formula, theory, conduction band lineup (second layer measured from the first layer) [eV], valence band lineup (first layer measured from the second layer) [eV], calculated Eg(first layer) [eV], calculated Eg(second layer) [eV]
InP/In0.8125Al0.1875As0.0625P0.9375 on InP(001), HSE06 + spin-orbit coupling, 0.222, 0.024, 1.384, 1.630
AlxGa1−xAs (x = 0.0625)/AlxGa1−xAs (x = 0.375) on a (001) GaAs substrate, HSE06 + spin-orbit coupling, 0.260, 0.179, 1.373, 1.812